First-principles data

PBEsol on r2SCAN+rVV10 geometries run on unsupported (001) nanosheet comprising 6 cationic layers of orthorhombic Pca21-ZrO2, polar axis along c, 1×2 supercell (53 Å²) with 2 OH⁻ adsorbed on the positive surface and 2 H⁺ on the negative surface, 1 Sr substituting for Zr and 1 oxygen vacancy, dopants in the outermost cation layer of the positive polar surface (remark: the same calculation in r2SCAN+rVV10 missed its lab check) finished: segregation energy from the film's middle (negative if favorable) = -1.177 eV per Sr
RPBE//rev-vdW-DF2 run on the reaction Al(CH3CH(CH3)O)(C2H5)* → Al(C2H5)* + CH3CH(CH3)O* on Al-terminated γ-TiAl(110) (remark: this method puts whole depositions too far uphill) finished: reaction energy (each species adsorbed separately) = 0.15 eV
PBE0-D3(BJ)/SMD//B3LYP-D4 run on wet-etch step in which aqueous HF2⁻ breaks the Si-O bond of SiH3-OSiH3 (a cluster representing HSQ), 3 additional explicit water molecules, 1 M etchant, associative mechanism (remark: this method missed its lab check) finished: Gibbs energy barrier at 25 °C (largest rise from the reactants or any minimum reached first) = 64.8 kJ/mol, log10 of the Eyring rate per bond in s⁻¹ (25 °C, 1 mol/L of etchant) = 1.4
HSE06 on r2SCAN geometries run on amorphous In-Ga-Zn oxide (In:Ga:Zn = 2:1:2), O atom (bonded to 1 In, 1 Ga and 1 Zn at 1.84 to 2.19 Å), defect-free, quenched sample 1 (remark: such values missed their lab check; a learned potential made the glass) finished: quadrupole coupling C_Q of ¹⁷O = -4.25 MHz
r2SCAN meta-GGA run on interstitial nitrogen impurity at the Σ5 (210)[001] symmetric tilt grain boundary of CsCl-type RuAl, solute at its minimum-energy site, area per solute 1.19 nm² finished: shortest N-Al distance from the solute = 1.87 Å, shortest N-Ru distance from the solute = 2.08 Å, Bader charge of the N solute = -1.73 e, Voronoi volume of the N solute = 8.4 Å³
scalar-relativistic r2SCAN run on isolated neutral Co–Sb diatomic system, different orbitals for different spins, lowest state found finished: expectation value of S² (2.2 Å apart) = 6.06
PBE0-D3(BJ)/SMD//B3LYP-D4 with no outer waters run on aqueous conversion of [InCl3(OH)(H2O)2]⁻ (distorted octahedral, singlet) to [InCl3(OH)]⁻ (tetrahedral, singlet), liquid water as the balancing species (remark: not checked against measurements) finished: standard Gibbs energy change at 25 °C = -26.6 kJ/mol
r2SCAN+rVV10 run on amorphous HfO2 with 6.7 F per nm², MoF6 adsorbed, 1.19 nm² cell (remark: includes a rearrangement of the surface; one patch of a glass that a learned potential made; the slab has a lower form) finished: change in the cell's dipole moment on adsorption (positive if its positive end points outward) = -0.52 e Å, zero-point correction to the adsorption energy = 0.05 eV, harmonic entropy of adsorption (250 °C, 1 bar) = -192 J/(mol K)
LAK on r2SCAN geometries run on amorphous In-Ga oxide (In:Ga = 2:1), H atom (of a hydroxyl; nearest O at 0.978 and 1.81 Å; its O has Ga at 1.91 Å (which has 5 O), Ga at 2.08 Å (5 O), In at 2.52 Å (6 O)) at interstitial H (charge +1; as a hydroxyl; nearest metals Ga at 2.4 Å, In at 2.4 Å, Ga at 2.6 Å, Ga at 2.6 Å and In at 2.8 Å) (remark: such values missed their lab check, which had only other elements; a learned potential made the glass; includes a lasting rearrangement of the glass) finished: quadrupole coupling C_Q of ²H = 0.247 MHz, field-gradient asymmetry η = 0.11
r2SCAN ΔSCF on r2SCAN+rVV10 geometries run on bare (111)-oriented aluminum surface, Cl atom (bonded to Hf, and to Al of the surface; one of 2 alike) of intact adsorbed HfCl4, coverage 0.91 × 10¹⁴ cm⁻² (remark: not checked against measurements) finished: core-level Cl 2p3/2 binding-energy shift (relative to Cl bonded to Hf in gaseous HfCl4, after adding the adsorbate-free surface's work function) = -3.04 eV, initial-state part of the Cl 2p3/2 shift (relative to Cl bonded to Hf in gaseous HfCl4, after adding the adsorbate-free surface's work function) = -0.55 eV, final-state (screening) part of the Cl 2p3/2 shift (relative to Cl bonded to Hf in gaseous HfCl4, after adding the adsorbate-free surface's work function) = -2.49 eV
transition-state theory on r2SCAN+rVV10 run on amorphous TiO2 with 4.1 OH/nm², reaction [C5H7O2]* + Hf(NMe2)4 → NMe2* + [C5H7O2]Hf(NMe2)3* (Hf(NMe2)4 = tetrakis(dimethylamido)hafnium) at a full inhibitor layer of acetylacetone (enol) (bound by Hacac + OH* → C5H7O2* + H2O; 2.0 per nm²), less one molecule per cell,, A = 1.46 nm², P = 10 Pa (remark: not checked against measurements; from a constrained structure, not a true saddle; one patch of a glass that a learned potential made; with estimated vibrations) finished: log10 of the prefactor of the reaction from the adsorbed state in s⁻¹ (250 °C) = 13.1, log10 of the rate constant of the reaction from the adsorbed state in s⁻¹ (250 °C) = -1.3
transition-state theory on HSE06-D3(BJ)//r2SCAN+rVV10 run on adsorbate-free Ge(100) with p(2×2) dimer buckling, GeCl4 adsorbed, A = 1.28 nm², P = 10 Pa (remark: not checked against measurements) finished: log10 of the equilibrium fractional coverage by the intact molecule, ignoring reactions (250 °C) = -6.3
HSE06 on r2SCAN geometries run on amorphous Ga2O3 (a-Ga2O3), Ga atom (bonded to 5 O; 3.75 Å from the defect) at an O vacancy (charge 0; the missing O was bonded to 3 Ga; nearest metals Ga at 1.3 Å, Ga at 1.7 Å, Ga at 3.0 Å, Ga at 3.2 Å and Ga at 3.3 Å) (remark: such values missed their lab check; a learned potential made the glass; includes a lasting rearrangement of the glass) finished: quadrupole coupling C_Q of ⁷¹Ga = -17.9 MHz
r2SCAN meta-GGA run on zinc-blende-type AlN alloyed with La at a cation fraction of 16.7%, unstressed, disorder represented by a single Al40La8N48 quasirandom cell (remark: not checked against measurements) finished: energy relative to the wurtzite phase = 143.9 meV per formula unit
r2SCAN meta-GGA run on monoclinic (P21/c) Hf0.5Zr0.5O2 with B on 12.5% of the cation sites and compensating vacancies on 3.12% of the O sites, stress-free, one quasi-random Hf14Zr14B4O62 cell (remark: not checked against measurements) finished: mean optical permittivity = 4.39
CCSD(T)//ωB97X-D3(BJ) run on the gas-phase dissociation RhF5 → RhF4 + F (remark: not checked against measurements) finished: bond dissociation energy at 0 K = 1.42 eV
r2SCAN+rVV10 run on low-k organosilicate glass (SiCOH) with a 1:3 CH3:Si ratio (Si30C10O55H30 supercell), reaction Si-O + NH3 → Si-NH2 + H-O of one molecule with one Si-O bond, 3-bond average, typical sites (remark: barely checked against measurements; the glass is a bond-switching model; probably about 0.2 eV too low, to judge by coupled cluster on molecules) finished: transition-state energy (relative to the free gas and the empty glass) = 1.66 eV, activation barrier (from the molecule's lowest state beside the bond) = 1.48 eV
PW6B95-D3(BJ)//ωB97X-D3(BJ) run on gas-phase reaction Si(CH3)3(N(CH3)2) + Si(OH)(NH2)3 → Si(CH3)3(OSi(NH2)3) + HN(CH3)2, second reactant: a molecular model of a silanol on nitride; surface modeled: silicon nitride (remark: not checked against measurements) finished: activation enthalpy at 298 K (from separated reactants, singlet path) = 53.1 kJ/mol
HISS run on a Si dangling bond (backed by three Si) near the interface of HfO2 on Si(001), 0.6 Å into the Si from interface 1, the upper (001) face of Si against HfO2, total charge +1, reaction: among the atoms of Si-H + H on an anion, a step that breaks Si-H and O-H and forms Si-H and O-H (remark: one path at one site in one model; the reactants have a lower arrangement; the end differs between HSE06 and r2SCAN; the same calculation in HSE06 missed its lab check) finished: reaction energy (final less initial state) = 0.00 eV
transition-state theory on optB88-vdW//r2SCAN+rVV10 run on amorphous Al2O3 with 7.2 OH/nm², reaction [C6H6N]* + Mo(C6H6)2 → [C6H6N]Mo(C6H6)* + C6H6 at a full inhibitor layer of aniline (bound by aniline + OH* → C6H6N* + H2O; 4.5 per nm²), A = 1.11 nm², P = 10 Pa (remark: not checked against measurements; a higher saddle may lie on the way; from a constrained structure, not a true saddle; one patch of a glass that a learned potential made; the slab has a lower form; with estimated vibrations) finished: Arrhenius activation energy of the reaction from the adsorbed state (250 °C) = 5.38 eV, log10 of the rate constant of the reaction from the adsorbed state in s⁻¹ (250 °C) = -38.4, log10 of the reverse rate constant in s⁻¹ (250 °C) = -15.7
transition-state theory on optB88-vdW//r2SCAN+rVV10 run on W (110), bare, reaction Mo(NtBu)2(NMe2)2 → Mo(NtBu)2(NMe2)* + NMe2* (Mo(NtBu)2(NMe2)2 = bis(tert-butylimido)bis(dimethylamido)molybdenum) at a full inhibitor layer of (dimethylamino)trimethylsilane (bound by SiMe3(NMe2) → SiC5H14N* + ½ H2; 2.0 per nm²), A = 1.48 nm², P = 10 Pa (remark: not checked against measurements; an unconfirmed saddle; its electronic state is in doubt; the inhibitors move aside, over an unknown barrier; with estimated vibrations) finished: log10 of the rate constant of the reaction from the adsorbed state in s⁻¹ (250 °C) = -14.3
scalar-relativistic r2SCAN run on an isolated pair of neutral Sr and Rh atoms, lowest electronic state found, relative to the separate atoms (remark: not checked against measurements) finished: interaction energy (0.3 Å apart) = 10281.4 eV, interaction energy (0.35 Å apart) = 6963.9 eV, interaction energy (0.4 Å apart) = 4952.4 eV, interaction energy (0.45 Å apart) = 3482.9 eV, interaction energy (0.5 Å apart) = 2500.4 eV, interaction energy (0.6 Å apart) = 1400.3 eV
r2SCAN meta-GGA run on Ru (P63/mmc), Sb on Ru's site at the top of the slip by 1/3[-12-10] on (10-10) (remark: not checked against measurements) finished: segregation energy (on the site nearest the fault plane, negative if bound) = -0.770 eV, segregation energy (on the lowest site near the fault, negative if bound) = -0.808 eV
ωB97M-V/SMD//B3LYP-D4 with no outer waters run on monocation [InCl2(H2O)4]⁺ in water solution, S = 0 state in an octahedral environment finished: intrinsic atomic orbital charge on In = 1.39 e, mean intrinsic atomic orbital charge per Cl ligand = -0.53 e, mean intrinsic atomic orbital charge per water ligand = 0.17 e, intrinsic atomic orbital charge on the most positive H = 0.442 e
HSE06-D3(BJ)//r2SCAN+rVV10 run on (2×1)-reconstructed Si(100) carrying one H on every dimer atom, etch step (*Si)SiCl3 + Cl(g) → *Si• + SiCl4(g) (Cl• breaking the last Si-Si back bond; once the site has reacted with 2 HCl), 1.18 nm² slab cell (remark: this method missed its lab check on barriers; a barrierless path may exist; its electronic state is in doubt; semilocal DFT tends to lower or remove radicals' barriers; the saddle covers only a later part of the step) finished: activation barrier (from the start of the path) = 0.01 eV, overall barrier (largest rise from any state to a later one, desorption included) = 0.52 eV
rev-vdW-DF2 run on Mo(111) with adsorbed BH2F finished: shortest bond from adsorbate B to surface Mo = 2.38 Å, shortest bond from adsorbate H to surface Mo = 1.92 Å, shortest bond from adsorbate F to surface Mo = 2.22 Å, B-H bond length within the adsorbate = 1.31 Å, B-F bond length within the adsorbate = 1.53 Å
DFT (PBEsol) run on Mo2As3 (C2/m), crystal structure from r²SCAN, cell edges b, c, a in order of increasing length finished: product ρλ of resistivity and mean free path (constant mean free path, from the conductivity's mean over directions) = 31.3 ×10⁻¹⁶ Ω m²
TASK on r2SCAN geometries run on GaN (space group P63mc) doped with 2.7×10²¹ cm⁻³ Zn (6.25% of the Ga sublattice), periodically repeated neutral dopants, lattice constants fixed at the undoped r2SCAN values, no SOC (remark: not checked against measurements) finished: shift of the valence band edge on doping (aligned at the host's cores) = 0.277 eV, spectral weight kept by the valence band edge = 66 %, share of the valence band edge on Zn = 10 %, spin splitting of the valence band edge (minority minus majority) = 0.200 eV, shift of the conduction band edge on doping (aligned at the host's cores) = 0.121 eV, spectral weight kept by the conduction band edge = 99 %
RPBE on rescaled r2SCAN geometries run on TiSi2 (Fddd), free-standing 0.44 nm diameter [010] nanowire, with a the shortest axis and c the longest, 9 atoms per repeat, as Ti3Si6 (remark: partly reconstructed from the ideal cut) finished: largest atomic magnetic moment = 0.43 μB, lowest atomic magnetic moment (negative if opposed to the largest) = -0.43 μB, net sum of the atomic magnetic moments (per 9-atom cell) = 0.00 μB
B2GP-PLYP-D3(BJ)//ωB97X-D3(BJ) run on the gas-phase dissociative ionization e⁻ + SbCl2(NCO) → SbCl(NCO) + Cl⁺ + 2 e⁻ (remark: not checked against measurements) finished: thermochemical threshold energy at 0 K = 16.24 eV
CCSD(T)//ωB97X-D3(BJ) run on SnCl3(OH) → SnCl2(OH) + Cl (gas phase) (remark: not checked against measurements) finished: bond dissociation energy at 0 K = 3.65 eV
PBEsol ΔSCF on r2SCAN+rVV10 geometries run on Ir(111), with a quarter layer of O in fcc hollows (2×2), surface Ir atom (bonded to H and 9 Ir; 1.2 Å below the adsorbate-free surface's top heavy atom) beside reacted HCHO (split into CHO (on Ir and O) and H (on Ir)), coverage 0.98 per nm² (remark: other products may be lower) finished: core-level Ir 4f7/2 binding energy (from the Fermi level, calibrated to one measured line) = 60.65 eV, core-level Ir 4f7/2 binding-energy shift (relative to the substrate's own line) = -0.16 eV